First-principles data

According to DD-r²SCAN, a molybdenum interstitial defect (Mo_i) in monoclinic hafnium dioxide (spin magnetic moments of 1 and 2 μB in charge states +3 and +2, respectively, metastable in charge state +3) (remark: the host also self-traps holes; such values missed their lab check) has a classical (Franck-Condon) emission energy for radiative hole capture at charge +2 of 1.95 eV and a vertical photoionisation energy for hole release from charge state +3 of 3.92 eV.

At the r²SCAN ΔSCF on r²SCAN+rVV10 geometries level, a Ga atom (bonded to 2 C and Cl) of gaseous chlorodimethylgallium (GaMe2Cl) (isolated molecule) (remark: its lab check passed, but lacked some of these elements) shows a Ga 2p3/2 core-level shift with respect to Ga bound to 3 C in gaseous Ga(CH3)3 of 1.05 eV, an initial-state part of the Ga 2p3/2 shift (relative to Ga bonded to 3 C in gaseous GaMe3) of 0.98 eV and a final-state (screening) part of the Ga 2p3/2 shift (relative to Ga bonded to 3 C in gaseous GaMe3) of 0.07 eV.

At the PBE0-D3(BJ)//ωB97X-D3(BJ) level, the appearance of Cl⁺ from gaseous SnClBr under electron impact (co-products: SnBr + 2 e⁻) (remark: not checked against measurements) shows a thermochemical reaction threshold ΔE(0 K) of 16.85 eV.

According to r²SCAN+rVV10, an isolated W adatom on Cu(100) whose top layer contains Si at a fraction of 1/4 (remark: the adatom is metastable, as it's lower once it enters or rearranges the surface; functionals disagree on its spin; the added element's arrangement is assumed) has an adatom–surface-atom exchange energy of -1.849 eV.

According to r²SCAN-D4//ωB97X-D3(BJ), the gas-phase dissociative ionization e⁻ + PtMe3 → PtMe2⁺ + CH3 + 2 e⁻ (remark: not checked against measurements) has a thermochemical reaction threshold ΔE(0 K) of 9.64 eV.

According to PBEsol, lattice diffusion of Te in fcc Ag (remark: the same calculation in r2SCAN missed its lab check) has a ΔE_sub of Te relative to the most stable Te state there of 0.00 eV and an energy of the Te–vacancy complex on Ag sites above the most stable Te configuration there of 0.69 eV.

At the r²SCAN level, interstitial H in non-crystalline In2O3 (q = -1, H attached to an O that binds In at 2.19 Å, 2.27 Å and 2.29 Å, with the second-nearest O 2.18 Å from H) (remark: a learned potential made the glass; this method's wavenumbers just missed their lab check) shows a calculated harmonic O-H stretch frequency of 3624 cm⁻¹, an interatomic distance of the O–H bond of 0.973 angstrom and a net charge on H by Bader partitioning of 0.61 e.

At the B3LYP-D4/C-PCM with no outer waters level, [Ge(OH)6]2- in aqueous media (singlet octahedral complex) shows an O–H bond length for the most positively charged H of 0.968 angstrom, a zero-point vibrational energy (ZPVE) of 206.8 kJ/mol, a symmetric Ge–L stretch frequency (harmonic) of 544 cm⁻¹ and a coordination number of the Ge center of 6.

According to rev-vdW-DF2, an ordered monolayer of the phosphonic acid C18H39O3P (R-PO(OH)2 → RPO3H* + H*, R = octadecyl, H* on a surface anion) on unfunctionalized Cu2O(111) (coverage 3.23 molecules nm⁻², 1 per surface cell) (remark: not checked against measurements; a non-stoichiometric surface may be more stable; includes a rearrangement of the surface) has a per-molecule reaction energy ΔE_r (from the uncoated surface and gaseous reactant, ΔE_r < 0 favorable) of -3.54 eV and a SAM formation energy per area vs the unfunctionalized surface and gas-phase precursor (favorable when negative) of -11.4 eV/nm².

According to ωB97X-D3(BJ), gaseous AlH(OH)2⁺ (doublet, cation of: hydridodihydroxoaluminium) (remark: a structure keeps a stray imaginary mode) has a lowest net Hirshfeld spin on a coordinated OH group of 0.01 and a maximum integrated Hirshfeld spin density on one hydroxyl ligand of 0.39.

According to r²SCAN, a carbon–vacancy defect pair (C_Si–V_Si) in alpha-quartz silicon dioxide [P3221] (charge 0, C1 symmetry, local vibrational mode: the 3rd highest of 5, in a phonon gap) (remark: may depend on the cell's size and k-points) has a fraction of the mode's kinetic energy localized on the defect's C atom of 0.22, a squared amplitude of the normalized mass-weighted eigenvector on one O atom at a distance of 1.49 Å from the defect O of 0.16, a squared amplitude of the normalized mass-weighted eigenvector on one O atom at a distance of 1.41 Å from the defect O of 0.11, a fractional contribution to the kinetic energy of the mode from one oxygen atom located 1.39 Å from the defect carbon of 0.06, a fractional contribution to the kinetic energy of the mode from one oxygen atom located 1.36 Å from the defect carbon of 0.06 and a fractional contribution to the kinetic energy of the mode from one oxygen atom located 1.38 Å from the defect carbon of 0.06.

According to LAK on r²SCAN geometries, an O atom (bonded to 1 In, 1 Ga and 1 Zn at 1.83 to 2.13 Å) in amorphous mixed oxide of indium, gallium and zinc in the atomic proportions 2:3:1 (sample 1, generated by quenching, no defect introduced) (remark: such values missed their lab check; a learned potential made the glass) has a ¹⁷O quadrupolar coupling constant C_Q of 3.65 MHz.

According to B3LYP-D4/C-PCM with no outer waters, [Ni(C2H7NO)2(H2O)2]²⁺ in aqueous solution (octahedral, triplet, ligand bound by 2 alcohol OH and 2 amine N, protonated at coordinated alcohol O ×2; ligand, in any protonation state: ethanolamine) has a highest vibrational wavenumber in the harmonic approximation of 3827 cm⁻¹.

At the B3LYP-D4/C-PCM level, the first transition state in the aqueous cleavage of the B-O bond of B(OH)2-OSi(OH)3 (a cluster model of borosilicate glass) by F⁻ (3 further explicit waters, etchant at 1 mol/L, associative path; at this point: B-F forms) shows a r(B–O_leaving) of 1.393 angstrom, an abs(ν_imag) of 238 cm⁻¹, a length of the forming B–F bond of 2.040 angstrom and an angle θ between the incipient bond and the bond to the leaving group (LG) of 98 deg.

According to HSE06, chlorine at the phosphorus position (Cl_P) in zincblende indium(III) phosphide [F-43m] (in the q = +2 charge state) has a Cl-In bond length (4 nearest In atoms) of 2.87 angstrom and a longitudinal force constant Φ_L(Cl–In) for the 4 In atoms nearest to Cl of -0.1 eV/Å².

At the r²SCAN+rVV10 level, the reaction MoOCl4 → MoOCl3* + Cl* at a full inhibitor layer of aniline (bound by aniline → C6H6N* + ½ H2; 4.5 per nm²) on bare TiN(100) (1.78 nm² cell) (remark: an unconfirmed saddle) shows a transition-state Bader charge of the reacting Ti atom of 1.91 e, a transition-state Bader charge of the reacting Mo atom of 2.11 e and a transition-state Bader charge of the reacting Cl atom of -0.69 e.

According to rev-vdW-DF2//r²SCAN+rVV10, the reaction [C2H2N3]* + Mo(CO)6 → [C2H2N3]Mo(CO)5* + CO at a full inhibitor layer of 1,2,4-triazole (bound by triazole + OH* → C2H2N3* + H2O; 2.7 per nm²) on a-Al2O3 with an OH site density of 7.2 sites/nm² (surface cell area 1.11 nm²) (remark: not checked against measurements; one patch of a glass that a learned potential made; the slab has a lower form) has a ΔE_r for forming the adsorbed products from the non-interacting reactants of 0.30 eV and an E(separated products) − E(separated reactants) of 0.48 eV.

At the r²SCAN+rVV10 level, monoclinic (P21/c) Hf0.5Zr0.5O2 (clamped to the polar phase's (011) plane at +2% biaxial strain, in its own lowest orientation, one quasi-random Hf16Zr16O64 cell) shows an average Born effective charge of Hf of 5.21 e, an average Born effective charge of Zr of 5.28 e and an average Born effective charge of O of -2.62 e.

At the DLPNO-CCSD(T)/CBS//B3LYP-D4 plus ωB97M-V/SMD solvation level, attack by HF(aq) on the SiON model cluster Si(NH2)(OH)2-OSiH3 with rupture of the Si–O bond (associative attack at 1 molar etchant, with 3 more water molecules included explicitly) (remark: this method missed its lab check) shows a ΔG_RC relative to isolated reactants (T = 25 °C) of 10.6 kJ/mol, a G(TS1) − G(separated reactants) for Si–F formation at 25 °C of 16.6 kJ/mol, a Gibbs energy change from the separated reactants to the first intermediate (adduct) at 25 °C of -45.9 kJ/mol, a G(TS2) − ΣG(isolated reactants) for the Si–O bond-forming step at 25 °C of 3.3 kJ/mol, a ΔG(separated reactants → adduct Int2) at 25 °C of 2.2 kJ/mol and a Gibbs energy ΔG of transition state 3 (involving 3 hydrogen transfers) at 25 °C referenced to the reactants at infinite separation of 43.6 kJ/mol.

According to r²SCAN, nickel at the lanthanum position (Ni_La) in hexagonal lanthanum(III) oxide [P-3m1] (ground-state configuration in each charge state) (remark: not checked against measurements) has an acceptor ionization energy (-1/0) of 1.39 eV, a rate of change with pressure of E_T − E_V for the (0/-1) level of 4 meV/GPa and a shift per unit pressure of the (0/-1) trap depth measured from the conduction band edge, E_C − E_T of -2 meV/GPa.

At the r²SCAN+rVV10 level, SiMe3(NMe2) adsorbed on bare rutile TiO2(110) (non-dissociative adsorption, θ = 0.87 nm⁻²) shows a slab deformation energy of 0.43 eV, an adsorbate deformation energy of 0.37 eV, an interaction energy of adsorbate and substrate frozen in their adsorbed geometries of -1.97 eV and a nonlocal correlation contribution to the adsorption energy (dispersion) of -0.63 eV.

According to CCSD(T)//ωB97X-D3(BJ), the gas-phase ion-pair formation e⁻ + FeCpH → FeH⁺ + Cp⁻ + e⁻ (remark: not checked against measurements) has a thermochemical reaction threshold ΔE(0 K) of 9.66 eV.

At the PBEsol (partly with r²SCAN force constants) + T-matrix and Boltzmann transport level, indium at the boron position (In_B) in cubic boron arsenide (neutral charge state, defect density 1×10²⁰ cm⁻³) (remark: the same calculation in r2SCAN missed its lab check; from a small supercell, whose images affect the defect strongly) shows a κ_lat(200 K) of 170 W/m-K, a κ_lat(400 K) of 115 W/m-K and a κ_lat(600 K) of 92.5 W/m-K.

At the r²SCAN+rVV10 level, RP-structured Ba2HfO4 (epitaxial (001) film, 0% in-plane biaxial strain, I4/mmm symmetry) (remark: not checked against measurements) shows a normalised weight w_O at the valence band edge of 0.92, a normalised weight w_Ba at the valence band edge of 0.05, a Ba character of the CBM of 0.93 and an O character of the CBM of 0.07.

At the r²SCAN level, a Zn atom (neighbours O at 1.95, 1.98, 2.07 and 2.11 Å; H at 1.69 Å; nearest metal Zn at 2.72 Å; 1.69 Å from the defect) at interstitial H (charge 0; as H on metal; nearest metals Zn at 1.7 Å, Ga at 2.2 Å, Zn at 2.8 Å, Ga at 2.8 Å and Ga at 3.0 Å) in amorphous InGaZnO4 (remark: a learned potential made the glass; this form is never the stable one in HSE06) shows a s-orbital spin population in the atom's PAW sphere of -0.013 electrons, a l = 1 projected spin population in the atom's PAW augmentation sphere of 0.016 electrons and a d spin density integrated over the atom's PAW sphere of 0.076 electrons.

At the PBEsol level, interstitial O in a heterostructure of amorphous ZrO2 between TiN(001) electrodes (N = 8.6×10¹³ cm⁻², 2.0 Å from the electrode's outermost plane at interface 2) (remark: one site in one model; the defect moves or rebonds away from this site; includes a wider rearrangement of the stack; the oxide holds a little charge at the Fermi level; only its sign was checked against measurements) shows a ΔΦ_B,n (> 0 when the effective work function increases) of -0.01 eV.

At the ωB97M-V//ωB97X-D3(BJ) level, gaseous Rh(NMe2)2 (name: bis(dimethylamido)rhodium) (remark: not checked against measurements) shows an electron affinity at the fixed neutral geometry of 0.92 eV.

According to PBEsol on HSE06 geometries, the oxygen self-interstitial (O_i) in monoclinic zirconium oxide (charge -1, spin 1/2, about C1 symmetry, nucleus: O with 3 Zr at 2.05 to 2.16 Å, 2.52 Å from the atom with the most spin) (remark: this charge is never the stable one; the sign means little, as η is near 1) has a ¹⁷O quadrupolar coupling constant C_Q of 0.63 MHz.

According to optB88-vdW//rev-vdW-DF2, the reaction CH3NHCCH2* → CH2CNHCH2* + H* on Rh(111) (remark: not checked against measurements) has a surface reaction energy ΔE, each adsorbate in its own cell of -0.02 eV.

At the ωB97X-D3(BJ) level, an intermediate of the gas-phase reaction SiCl(CH3)3 + Si(NH2)4 → Si(CH3)3(NH2) + SiCl(NH2)3 (singlet, whose only reacting bonds are the old Si-N and the new Si-N; second reactant: a molecular model of an amino group; surface modeled: silicon nitride) shows a r(Si–Cl) of the scissile bond of 3.96 angstrom, a Mayer bond order of the Si–Cl bond broken in the reaction of 0.00, a r(Si–N) of the scissile bond of 1.82 angstrom, a Mayer bond order of the Si–N bond broken in the reaction of 0.85, a Si–N distance (bond formed in the reaction) of 1.82 angstrom and a Mayer bond order of the Si–N bond formed in the reaction of 0.87.

At the ωB97M-V/SMD//B3LYP-D4 level, Si-O bond breaking by H2O, with assistance from H2SO4, in the water-solvated Si(OSiH3)F2-OSiH3 cluster model of SiO2 (explicit solvation by 3 extra waters, 1 molar etchant in preassociated form, associative channel) (remark: this method missed its lab check; the change with temperature is unreliable) shows an activation free energy at 80 °C (largest rise from the reactants or any earlier minimum) of 70.5 kJ/mol, a log10(k_Eyring/s⁻¹) per bond at 80 °C with 1 mol/L pre-associated etchant of 2.4, an activation free energy at 160 °C (largest rise from the reactants or any earlier minimum) of 87.3 kJ/mol and a log10(k_Eyring/s⁻¹) per bond at 160 °C with 1 mol/L pre-associated etchant of 2.4.

According to CCSD(T)//ωB97X-D3(BJ), the gas-phase dissociative ionization e⁻ + Se(iPr)2 → Se(iPr) + iPr⁺ + 2 e⁻ (remark: not checked against measurements) has a thermochemical reaction threshold ΔE(0 K) of 10.01 eV.